DFT results

We ran DFT-r2SCAN on Cu₂HfIn in Fm3̄m and found that its superconducting temperature at other mu star (0.10) is 0.00 K and its superconducting temperature at other mu star (0.16) is 0.00 K. When CaBi2 in Cmcm is calculated with PBEsol + SOC, the superconducting temperature at other mu star (0.10) is 1.2 K and the superconducting temperature at other mu star (0.16) is 0.44 K. We ran DFT-r2SCAN on Ca₆Sn₂ON in Fm3̄m and found that its superconducting temperature at other mu star (0.10) is 0.00 K and its superconducting temperature at other mu star (0.16) is 0.00 K. When IrO2 in P42/mnm is calculated with DFT-r2SCAN, the superconducting temperature at other mu star (0.10) is 0.00 K and the superconducting temperature at other mu star (0.16) is 0.00 K. When Zr2NiSi in P21/m is calculated with DFT-r2SCAN, the superconducting temperature at other mu star (0.10) is 3.0 K and the superconducting temperature at other mu star (0.16) is 1.0 K. When L12 TiAl3 in Pm-3m is calculated with DFT-r2SCAN, the superconducting temperature at other mu star (0.10) is 0.33 K and the superconducting temperature at other mu star (0.16) is 0.00 K. When Ag₂Al₅ in R3̄m is calculated with DFT-r2SCAN, the superconducting temperature at other mu star (0.10) is 1.1 K and the superconducting temperature at other mu star (0.16) is 0.17 K. When Li8Pb3 in R-3m is calculated with PBEsol + SOC, the superconducting temperature at other mu star (0.10) is 0.16 K and the superconducting temperature at other mu star (0.16) is 0.00 K. We ran DFT-r2SCAN on SrPdSi in P2₁3 and found that its superconducting temperature at other mu star (0.10) is 0.00 K and its superconducting temperature at other mu star (0.16) is 0.00 K. When Sc₅Sb₄Te in I4/m is calculated with DFT-r2SCAN, the superconducting temperature at other mu star (0.10) is 0.00 K and the superconducting temperature at other mu star (0.16) is 0.00 K. When ullmannite-type PdSbSe is calculated with PBEsol + SOC, the superconducting temperature at other mu star (0.10) is 0.32 K and the superconducting temperature at other mu star (0.16) is 0.00 K. We ran DFT-r2SCAN on Hf2V3Ir in R-3m and found that its superconducting temperature at other mu star (0.10) is 0.00 K and its superconducting temperature at other mu star (0.16) is 0.00 K. When SrPdGe₃ in I4mm is calculated with DFT-r2SCAN, the superconducting temperature at other mu star (0.10) is 1.8 K and the superconducting temperature at other mu star (0.16) is 0.54 K. We ran DFT-r2SCAN on ScAg₃ in Pmmn and found that its superconducting temperature at other mu star (0.10) is 0.00 K and its superconducting temperature at other mu star (0.16) is 0.00 K. We ran DFT-r2SCAN on β-MoB₂ in R3̄m and found that its superconducting temperature at other mu star (0.10) is 1.5 K and its superconducting temperature at other mu star (0.16) is 0.21 K. When Sc₃PtAl₃Ge₂ in P6̄2m is calculated with PBEsol + SOC, the superconducting temperature at other mu star (0.10) is 2.2 K and the superconducting temperature at other mu star (0.16) is 0.58 K. When La3Ir2B2N3 in I4/mmm is calculated with DFT-r2SCAN, the superconducting temperature at other mu star (0.10) is 1.6 K and the superconducting temperature at other mu star (0.16) is 0.36 K. When cubic Laves phase LaRh₂ is calculated with DFT-r2SCAN, the superconducting temperature at other mu star (0.10) is 0.00 K and the superconducting temperature at other mu star (0.16) is 0.00 K. When Y₃Zn₁₁ in Immm is calculated with DFT-r2SCAN, the superconducting temperature at other mu star (0.10) is 0.97 K and the superconducting temperature at other mu star (0.16) is 0.21 K. When ScZrBi in P4/nmm is calculated with DFT-r2SCAN, the superconducting temperature at other mu star (0.10) is 1.0 K and the superconducting temperature at other mu star (0.16) is 0.22 K. When Pt in Fm3̄m is calculated with DFT-r2SCAN, the superconducting temperature at other mu star (0.10) is 2.5 K and the superconducting temperature at other mu star (0.16) is 1.1 K. When ZrGa in I41/amd is calculated with DFT-r2SCAN, the superconducting temperature at other mu star (0.10) is 0.00 K and the superconducting temperature at other mu star (0.16) is 0.00 K. We ran DFT-r2SCAN on Rh₂Sb in Pnma and found that its superconducting temperature at other mu star (0.10) is 0.26 K and its superconducting temperature at other mu star (0.16) is 0.00 K. When LaGe5 in Immm is calculated with DFT-r2SCAN, the superconducting temperature at other mu star (0.10) is 9.2 K and the superconducting temperature at other mu star (0.16) is 6.4 K. We ran DFT-r2SCAN on CaPt₃P in P4/nmm and found that its superconducting temperature at other mu star (0.10) is 8.7 K and its superconducting temperature at other mu star (0.16) is 6.3 K. When Pd₅TlP in P4/mmm is calculated with DFT-r2SCAN, the superconducting temperature at other mu star (0.10) is 0.00 K and the superconducting temperature at other mu star (0.16) is 0.00 K. We ran DFT-r2SCAN on PdPtAuIn in Pmmm and found that its superconducting temperature at other mu star (0.10) is 0.00 K and its superconducting temperature at other mu star (0.16) is 0.00 K. We ran DFT-r2SCAN on CuS₂ in Pnnm and found that its superconducting temperature at other mu star (0.10) is 1.0 K and its superconducting temperature at other mu star (0.16) is 0.17 K. We ran DFT-r2SCAN on LaRu₂PN in Cmcm and found that its superconducting temperature at other mu star (0.10) is 10 K and its superconducting temperature at other mu star (0.16) is 6.3 K. We ran DFT-r2SCAN on ZrTa₂Al₄ in I4/mmm and found that its superconducting temperature at other mu star (0.10) is 0.00 K and its superconducting temperature at other mu star (0.16) is 0.00 K. When Y₈C₃OSe₄ in R3̄m is calculated with DFT-r2SCAN, the superconducting temperature at other mu star (0.10) is 0.21 K and the superconducting temperature at other mu star (0.16) is 0.00 K. We ran DFT-r2SCAN on Sc₂AsTe in P6₃/mmc and found that its superconducting temperature at other mu star (0.10) is 0.00 K and its superconducting temperature at other mu star (0.16) is 0.00 K.